Simulation summary

[Ce(NH<sub>3</sub>)(H<sub>2</sub>O)<sub>8</sub>]³⁺ complex in water, tricapped trigonal prismatic, doublet by ωB97M-V/SMD//B3LYP-D4 with no outer waters -> Wiberg bond order from Ce to ammonia 0.35, lowest Wiberg bond order from Ce to water 0.28, highest Wiberg bond order from Ce to water 0.31